Computed values

orthorhombic AlCu3Pt (Imm2, orthorhombic), shear strain of +2.25% between the [001] and [100] directions by HSE06 hybrid DFT => DOS near E_F (about ±0.2 eV) 0.253 states/eV per atom, elastic strain energy 0.885 meV/atom, τ_shear 0.970 GPa
Ta2Cu (Fmmm) by WC => DOS near E_F (about ±0.2 eV) 0.730 states/eV per atom, mean magnitude of the group velocity on the Fermi surface 4.790 10⁵ m/s
rock-salt HgS (Fm-3m) by LDA+SOC => DOS near E_F (about ±0.2 eV) 0.476 states/eV per atom, mean magnitude of the group velocity on the Fermi surface 5.897 10⁵ m/s
monoclinic Pt2TaS3Se3 (Cm, monoclinic), (100) in-plane biaxial strain of +3.6% by HSE06+D3(BJ) => DOS near E_F (about ±0.2 eV) 0.299 states/eV per atom
Hf5MoCo4 (P4/mmm), +1.5% shear strain between [100] and [001] by v2-sregTM => DOS near E_F (about ±0.2 eV) 0.657 states/eV per atom, spin polarisation near the Fermi level 35.69 %, largest local magnetic moment (spin contribution) 1.215 μ_B
tetragonal MoNb7 (P4/mmm, tetragonal), (110) in-plane biaxial strain of +0.75% by HSE06 hybrid DFT => DOS near E_F (about ±0.2 eV) 1.001 states/eV per atom, elastic strain energy 1.186 meV/atom, avg. in-plane stress (+ = tension) 1.438 GPa
tetragonal GaMn2Ta (P4/mmm, tetragonal) by HSE06 hybrid DFT => DOS near E_F (about ±0.2 eV) 0.387 states/eV per atom, spin polarisation near the Fermi level -2.09 %, largest local magnetic moment (spin contribution) 3.428 μ_B
cubic VSrF6 (Fm-3m, cubic) by DFT-LDA => DOS near E_F (about ±0.2 eV) 0.980 states/eV per atom, spin polarisation near the Fermi level 100 %, largest local magnetic moment (spin contribution) 0.755 μ_B
rhombohedral In2AgAu2Ni (R3m, rhombohedral) by DFT (PBEsol) => DOS near E_F (about ±0.2 eV) 0.522 states/eV per atom
cubic In7Te (Fm-3m, cubic), -0.75% uniaxial deformation along [110] by DFT (PBEsol) (remark: doubtful: the k-mesh, or the interpolation on it, may be too coarse) => DOS near E_F (about ±0.2 eV) 0.382 states/eV per atom, elastic strain energy 0.129 meV/atom, axial stress under uniaxial loading (tensile positive) -0.258 GPa
tetragonal NiFeCaSi2 (I-4m2, tetragonal), (001) in-plane biaxial strain of -2% by HSE06 hybrid DFT => DOS near E_F (about ±0.2 eV) 0.238 states/eV per atom, elastic strain energy 10.63 meV/atom, avg. in-plane stress (+ = tension) -5.801 GPa
orthorhombic Pd2Nb (Immm, orthorhombic) by rMS-RPBEl => DOS near E_F (about ±0.2 eV) 0.621 states/eV per atom, mean magnitude of the group velocity on the Fermi surface 5.477 10⁵ m/s
LaBiS (P4/nmm), -2.4% biaxial strain in the (001) plane by HSE06 hybrid DFT (remark: doubtful: the k-mesh, or the interpolation on it, may be too coarse) => DOS near E_F (about ±0.2 eV) 0.087 states/eV per atom
tetragonal HfBaP2 (P4/nmm, tetragonal), at the lattice parameters of BaTiP2 by SOGGA => DOS near E_F (about ±0.2 eV) 0.075 states/eV per atom
tetragonal ordered Al0.5Ga0.5Te (P4/nmm, tetragonal), (001) in-plane biaxial strain of -1.5% by v2-sregTM (remark: doubtful: the k-mesh, or the interpolation on it, may be too coarse) => DOS near E_F (about ±0.2 eV) 0.449 states/eV per atom
Zr2GaC (P63/mmc) by r2SCAN meta-GGA => DOS near E_F (about ±0.2 eV) 0.322 states/eV per atom
tetragonal PtNb7 (I4/mmm, tetragonal) by DFT (PBEsol) => DOS near E_F (about ±0.2 eV) 0.793 states/eV per atom
hexagonal Zn3Nb4 (P6/mmm, hexagonal) by DFT (PBEsol) => DOS near E_F (about ±0.2 eV) 0.545 states/eV per atom, G_H 100.2 GPa, Young's modulus (Voigt–Reuss–Hill average) 251.8 GPa, single-crystal elastic constant C11 313.8 GPa, single-crystal elastic constant C12 89.00 GPa, single-crystal elastic constant C13 104.1 GPa
hexagonal AgMn4C2As (P-6m2, hexagonal) by HSE06 hybrid DFT (remark: doubtful) => DOS near E_F (about ±0.2 eV) 0.348 states/eV per atom
tetragonal InAg2Sc3 (P4/mmm, tetragonal), at the lattice parameters of Sc3Zn2In by r2SCAN meta-GGA => DOS near E_F (about ±0.2 eV) 0.725 states/eV per atom
tetragonal NiPd4Fe4 (I4/mmm, tetragonal) by mBEEF => DOS near E_F (about ±0.2 eV) 0.826 states/eV per atom, spin polarisation near the Fermi level -69.35 %, largest local magnetic moment (spin contribution) 3.111 μ_B
monoclinic Ge2SiC2 (C2/m, monoclinic) by SOGGA => DOS near E_F (about ±0.2 eV) 0.246 states/eV per atom
hexagonal Sn3Ag2Sr (P6/mmm, hexagonal) by HSE06 hybrid DFT => DOS near E_F (about ±0.2 eV) 0.259 states/eV per atom
LaGa2 (P6/mmm), on the lattice of CaGa2 by HSE06 hybrid DFT (remark: doubtful: it relaxed to a cell whose proportions differ from the given one's by over 8%) => DOS near E_F (about ±0.2 eV) 0.392 states/eV per atom, mean magnitude of the group velocity on the Fermi surface 6.268 10⁵ m/s
orthorhombic Ni2CoTa (Amm2, orthorhombic), (001) biaxial strain, ε_∥ = +3%, ε_⊥ = 0 by LDA (VWN) => DOS near E_F (about ±0.2 eV) 0.460 states/eV per atom
cubic CoAu7 (Fm-3m, cubic), at the lattice parameters of Ir7Co by BLYP => DOS near E_F (about ±0.2 eV) 0.835 states/eV per atom, spin polarisation near the Fermi level -64.44 %, largest local magnetic moment (spin contribution) 1.179 μ_B
1T-silicon ditelluride, +1.2% uniaxial deformation along [1-100] by HISS (remark: doubtful: the k-mesh, or the interpolation on it, may be too coarse) => DOS near E_F (about ±0.2 eV) 0.273 states/eV per atom, mean magnitude of the group velocity on the Fermi surface 5.243 10⁵ m/s
tetragonal Al2CuTi2 (I4mm, tetragonal) by TPSS => DOS near E_F (about ±0.2 eV) 0.659 states/eV per atom
orthorhombic Al3Cu2NiZrSc2 (Amm2, orthorhombic), (100) in-plane biaxial strain of +0.75% by HSE06 hybrid DFT => DOS near E_F (about ±0.2 eV) 0.364 states/eV per atom, elastic strain energy 0.360 meV/atom, avg. in-plane stress (+ = tension) 0.869 GPa
orthorhombic Al4Ni3Co2 (Pmmm, orthorhombic) by r2SCAN meta-GGA => DOS near E_F (about ±0.2 eV) 0.668 states/eV per atom, spin polarisation near the Fermi level -48.96 %, largest local magnetic moment (spin contribution) 2.015 μ_B
hexagonal Ni7Ge (P-6m2, hexagonal) by HISS => DOS near E_F (about ±0.2 eV) 0.236 states/eV per atom, spin polarisation near the Fermi level -11.13 %, largest local magnetic moment (spin contribution) 0.863 μ_B
NbW (Amm2), +1.6% uniaxial strain along [001] by DFT (PBEsol) => DOS near E_F (about ±0.2 eV) 0.613 states/eV per atom, elastic strain energy 2.350 meV/atom, axial stress under uniaxial loading (tensile positive) 3.001 GPa